Computed values

N12 predicts that substitutional Ga on the Co site (next to 12 Co) in Co7Al (Fm-3m) (substituted fraction x = 1/28) (remark: doubtful: it includes the strain energy of another functional's geometry) has an energy of substitution of -0.82 eV.

DFT (r2SCAN) predicts that the (010) surface of ZnVO3 (Cmcm) (10.2 Å film) has a largest on-site spin moment of 0.803 μB.

DFT (PBEsol) predicts that the (100) surface of ScNiP (Pnma) (6.3 Å film) has a surface energy γ of 2.25 J/m².

hybrid DFT (HSE06) gives substitutional Ba on the La site (14-fold site) in La5AgPb3 (P6_3/mcm) (substituted fraction x = 1/20) an energy of substitution of 0.42 eV.

BEEF-vdW predicts that a (11-20)-oriented NiAgAl3 surface (R3m) (4.2 Å thin film) (remark: doubtful: it includes the strain energy of another functional's geometry) has a surface energy γ of 1.18 J/m².

hybrid DFT (HSE06) predicts that a (010)-oriented Ga2Ge2O7 surface (C2/m) (12.8 Å thin film) has a valence band maximum below the vacuum level of 9.03 eV.

DFT (r2SCAN) predicts that neutral Xe in an interstitial position in BaCa6Mg2 (P4/mmm) (36-atom supercell) has a largest displacement magnitude among host-lattice atoms of 0.487 angstrom.

hybrid DFT (HSE06) predicts that the (110) surface of MoCu (P4/mmm) (5.4 Å film) has an E_vac − EF of 4.03 eV.